DFT results

Compound	Space group	Functional	V/N [A^3/atom]
MgHf2Zr3N6	C2/m	r²SCAN	11.6
NdGdS3	Cmcm, No. 63	r²SCAN	24.3
ZrTiTe3	Cmc2_1, No. 36	r2SCAN+rVV10	28.2
Co2RuIr	I-4m2	r²SCAN	12.5